DFT results

Q: What does r2SCAN give for the Nb_Ga defect in wurtzite GaN (space group #186)?
A: The nearest-neighbour Nb–N distance, charge state +2 is 1.96 angstrom, the off-center displacement of Nb (charge state +2) is 0.04 angstrom, the nearest-neighbour Nb–N distance, charge state +1 is 1.99 angstrom, the off-center displacement of Nb (charge state +1) is 0.11 angstrom, the nearest-neighbour Nb–N distance, charge state 0 is 2.07 angstrom and the off-center displacement of Nb (charge state 0) is 0.18 angstrom.